Simulation summary

RbClO2 (space group Cmcm)
functional: r2SCAN
rubidium 4p occupation number per atom: 6.0
rubidium 4p band centre (filled states only, valence band top at zero): -10.37 eV
chlorine 3p occupation number per atom: 3.5
chlorine 3p band centre (filled states only, valence band top at zero): -6.16 eV
oxygen 2p occupation number per atom: 4.7
oxygen 2p band centre (filled states only, valence band top at zero): -3.79 eV

YFe (space group R-3m)
functional: r2SCAN+rVV10
perceptual lightness L*: 76
CIE 1976 a* coordinate: -1
CIELAB yellow-blue coordinate b*: -2
chroma in the CIE L*a*b* colour space: 2

Sr4Tl3Pb (space group I4/mmm)
functional: r2SCAN
density of states at the Fermi level: 0.46 per eV per atom

Cu2Ge (space group Pnma)
functional: r2SCAN
average Bader volume per Cu atom: 12.0 Å^3
average Bader volume per Ge atom: 15.7 Å^3

Ga2(SeO3)3 (space group P63/m)
functional: r2SCAN+SOC
spin splitting of the valence band: 0.00 meV
valence-band spin-splitting strength αv: 0.00 eV Å
magnitude of the conduction-band spin splitting: 0.00 meV
linear spin-splitting coefficient of the conduction band: 0.00 eV Å

La3FeO6 (space group Cmc21)
functional: r2SCAN+U
volume: 15.9 Å^3/atom

Hg2Ge2AsP3 (space group C2)
functional: r2SCAN
bulk/shear modulus ratio: 1.87
longitudinal wave velocity: 4.34 km s⁻¹
speed of sound (transverse waves): 2.42 km s⁻¹
mean acoustic wave velocity: 2.70 km s⁻¹
TD: 282 K
minimum lattice thermal conductivity κ_min: 0.63 W m⁻¹ K⁻¹

SrFeCoSi2 (space group I-4m2)
functional: r2SCAN
shortest Co–Si bond length: 2.26 Å
shortest Fe–Si bond length: 2.26 Å
shortest Sr–Si bond length: 3.25 Å

Y3Mg2In4 (space group C2/m)
functional: r2SCAN
reflectance trough wavelength: 440 nm
dip reflectance: 48 %

Y2Sc3 (space group R-3m)
functional: r2SCAN
unscreened plasma energy of the conduction electrons: 2.64 eV
lowest of the three principal unscreened plasma energies: 2.54 eV
energy of the lowest-lying plasmon: 12.37 eV
plasmonic FOM (−Re ε/Im ε) at 633 nm: 0.13
opaque-surface solar absorptance α_sol: 47 %
daylight transmittance of a 10 nm film: 35 %

Mg5Pt2AgIn2 (space group P4/mbm)
functional: r2SCAN
shortest Mg–Pt bond length: 2.66 Å
shortest Pt–In bond length: 2.84 Å
shortest Mg–Ag bond length: 2.94 Å

YSc3Au4 (space group R-3m)
functional: r2SCAN
incompressibility: 102 GPa

BaTiF6 (space group Fm-3m)
functional: r2SCAN
convex hull distance ΔE_hull: 71 meV/atom
cohesive energy per atom: 5.40 eV per atom
density: 2.78 g/cm³

BaRuO4 (space group P21/c)
functional: r2SCAN
unsigned quadrupole coupling constant (QCC) of Ru: 55.9 MHz
highest Ru NQR frequency: 15.6 MHz

C21H12ClN3O (space group P-1)
functional: HSE06
calculated minimum direct band gap: 3.10 eV
calculated Eg^SOC: 3.06 eV

Hg2Ta2O7 pyrochlore
functional: r2SCAN
convex hull distance ΔE_hull: 0.0 meV/atom
cohesive energy per atom: 5.49 eV per atom
density: 10.09 g/cm³
ΔHf (incl. SOC): -2.142 eV per atom

NbPd3Al2 (space group P4/mmm)
functional: r2SCAN
elastic modulus c11: 247 GPa
elastic modulus c12: 135 GPa
elastic modulus c13: 168 GPa
elastic modulus c33: 220 GPa
elastic modulus c44: 107 GPa
elastic modulus c66: 72.7 GPa

FeGa2S4 (space group I-42m)
functional: r2SCAN
elastic modulus c11: 75.1 GPa
elastic modulus c12: 48.7 GPa
elastic modulus c13: 32.1 GPa
elastic modulus c33: 74.1 GPa
elastic modulus c44: 36.9 GPa
elastic modulus c66: 54.1 GPa

Ti2PdPt9 (space group P4/mmm)
functional: r2SCAN
G: 94.9 GPa
tensile modulus: 253 GPa
Poisson's ratio: 0.33
density: 18 g/cm³
hydrostatic bulk modulus: 251 GPa
universal elastic anisotropy index: 0.26

MnNb2O6 (space group C2/m)
functional: r2SCAN+U
shortest Nb–O bond length: 1.80 Å
shortest Mn–O bond length: 2.09 Å

MgNb2Ru5B2 (space group P4/mbm)
functional: r2SCAN
Mg-site Vzz: -0.37 ×10²¹ V/m²
ηQ(Mg): 0.00
unsigned quadrupole coupling constant (QCC) of Mg: 1.80 MHz
highest Mg NQR frequency: 0.541 MHz
Nb-site Vzz: -1.62 ×10²¹ V/m²
ηQ(Nb): 0.35

CaMnSnO4 (space group Imma)
functional: r2SCAN+U
total magnetic moment per atom: 0.00 μB per atom

CsMgMoCl6 (space group P312)
functional: r2SCAN+U+rVV10 shifted to the HSE06 gap
direct absorption edge (α = 1 μm⁻¹): 4.14 eV
calculated offset of the absorption onset above the band gap: 0.42 eV
direct absorption edge (α = 10 μm⁻¹): 5.32 eV
direct optical absorption coefficient α at λ = 589 nm: 0.00 per μm
ideal PCE at 0.5 μm absorber thickness (direct transitions only): 0.0 %

HfZr2Al (space group P4/mmm)
functional: r2SCAN
perceptual lightness L*: 81
CIE 1976 a* coordinate: -1
CIELAB yellow-blue coordinate b*: -1
chroma in the CIE L*a*b* colour space: 1